O3-NaVS$_{2}$
functional: r2SCAN
remark: not the ground state; doubtful: so small a gap may close between the k-points
calculated band gap E$_{g}$: 0.06 eV

K3SbS4 (Cmc21), +2% biaxial strain in the (001) plane
functional: PBE
hole eff. mass (directional harmonic avg.): 2.003 m_e
E$_{strained}$ − E$_{unstrained}$: 2.096 meV atom⁻¹
direction-averaged in-plane stress σ$_{ip}$ (positive for tension): 0.571 GPa

Sr$_{3}$FeIrO$_{6}$ (R$\bar{3}$c)
functional: PBE
remark: doubtful: it includes the strain energy of another functional's geometry
formation energy: -2.15 eV atom⁻¹

MgGeO$_{3}$ (magnesium metagermanate) (C2/m), +3% biaxial strain in the (001) plane
functional: PBEsol
E$_{strained}$ − E$_{unstrained}$: 7.452 meV atom⁻¹
direction-averaged in-plane stress σ$_{ip}$ (positive for tension): 3.393 GPa

HfNbSiGe (Pmm2)
functional: PET-OMAD-S (machine-learned potential)
formation energy: -0.46 eV atom⁻¹

YNbO$_{4}$ (yttrium orthoniobate) (P2$_{1}$/c), -1% biaxial strain in the (100) plane
functional: PBEsol
longest Nb bond length in the first coordination shell: 2.025 Å
lattice strain perpendicular to the (100) planes: 0.870 %

GeSi7C8 (P3m1), +2% uniaxial strain along [0001]
functional: r2SCAN
avg. transverse strain ε$_{T}$: -0.149 %

InSc2N3 (I4/mmm), on the lattice of YSc2N3
functional: PBE
isotropic shear modulus μ (Hill approximation): 102.0 GPa
Young's modulus (Voigt–Reuss–Hill average): 247.8 GPa
C11: 304.3 GPa
C12: 23.16 GPa
C13: 101.4 GPa